InGaZnO$_{4}$ (amorphous), O atom (bonded to 4 In; 3.52 Å from the defect) at interstitial H (charge +1; as a hydroxyl; nearest metals Ga at 2.4 Å, In at 2.5 Å, In at 2.7 Å, In at 2.9 Å and In at 3.0 Å); LAK on r2SCAN geometries (remark: such values missed their lab check; a learned potential made the glass); quadrupole coupling C_Q of ¹⁷O: -1.86 MHz